With r²SCAN, we obtain for OsSn2 (Cmce) a crystal density of 11.33 g/cc, an energy above the convex hull of competing phases of 208 meV per atom, a cohesive energy (E_coh) of 4.67 eV/atom and a density of states at the Fermi level of 0.07 per eV per atom. Calculations on Cu12Ti5O16 (I23) with r²SCAN yield a crystal density of 3.51 g/cc, an energy above the convex hull of competing phases of 194 meV per atom and a cohesive energy (E_coh) of 5.10 eV/atom. With r2SCAN+rVV10, we obtain for orthorhombic Pb3Bi2Te6 (Fddd) a crystal density of 7.77 g/cc, an energy above the convex hull of competing phases of 59 meV per atom and a cohesive energy (E_coh) of 3.01 eV/atom. With r²SCAN, we obtain for orthorhombic YMnGa (Pnma) a crystal density of 5.76 g/cc, an energy above the convex hull of competing phases of 8 meV per atom, a cohesive energy (E_coh) of 3.91 eV/atom and a density of states at the Fermi level of 0.31 per eV per atom. Calculations on orthorhombic niobium(IV) iodide (NbI4) (Cmc21) with r2SCAN+D4 yield a crystal density of 5.30 g/cc and an energy above the convex hull of competing phases of 6 meV per atom. When NbI4 (Cmc21) is measured, the density is 5.64 g/cm³. Calculations on rhombohedral Zn3MoO6 (R3) with r2SCAN+U yield a crystal density of 5.98 g/cc and an energy above the convex hull of competing phases of 67 meV per atom. Calculations on ZnBeS2 (I-42d) with r2SCAN+rVV10 yield a crystal density of 3.45 g/cc, an energy above the convex hull of competing phases of 11 meV per atom and a cohesive energy (E_coh) of 4.03 eV/atom. Calculations on Ti2Ni (Fd-3m) with r²SCAN yield a crystal density of 5.78 g/cc, an energy above the convex hull of competing phases of -10 meV per atom, a cohesive energy (E_coh) of 4.95 eV/atom and a density of states at the Fermi level of 1.07 per eV per atom. Calculations on cubic Ag3NbSe4 (P-43m) with r2SCAN+rVV10 yield a crystal density of 5.29 g/cc, an energy above the convex hull of competing phases of 23 meV per atom and a cohesive energy (E_coh) of 3.82 eV/atom. With r²SCAN, we obtain for tetragonal Co2NiPt (P42/mmc) a crystal density of 12.77 g/cc, an energy above the convex hull of competing phases of 18 meV per atom, a cohesive energy (E_coh) of 5.05 eV/atom and a density of states at the Fermi level of 0.70 per eV per atom. Calculations on 3C-germanium carbide (spin-paired calculation) with r²SCAN yield a crystal density of 5.87 g/cc and a cohesive energy (E_coh) of 5.36 eV/atom. With r²SCAN, we obtain for trigonal Mn3Al5N8 (P3m1) a crystal density of 3.94 g/cc, an energy above the convex hull of competing phases of 153 meV per atom, a cohesive energy (E_coh) of 5.21 eV/atom and a density of states at the Fermi level of 0.26 per eV per atom. With r²SCAN, we obtain for cubic TaMn (Pm-3m) a crystal density of 13.87 g/cc, an energy above the convex hull of competing phases of -50 meV per atom, a cohesive energy (E_coh) of 5.72 eV/atom and a density of states at the Fermi level of 0.22 per eV per atom. With r²SCAN, we obtain for triclinic Mo8O15N (P-1) a crystal density of 6.44 g/cc, an energy above the convex hull of competing phases of 15 meV per atom, a cohesive energy (E_coh) of 5.84 eV/atom and a density of states at the Fermi level of 0.29 per eV per atom. Calculations on orthorhombic Zr2Al (Cmmm) with r²SCAN yield a crystal density of 5.64 g/cc, an energy above the convex hull of competing phases of 41 meV per atom, a cohesive energy (E_coh) of 5.35 eV/atom and a density of states at the Fermi level of 0.95 per eV per atom. Measurements on Zr2Al (phase not stated) find a density of 5.654 g/cm³ (X-ray density). Calculations on cubic NiRhIn2 (Fm-3m) with PBEsol yield a crystal density of 10.35 g/cc, an energy above the convex hull of competing phases of 74 meV per atom and a density of states at the Fermi level of 0.61 per eV per atom.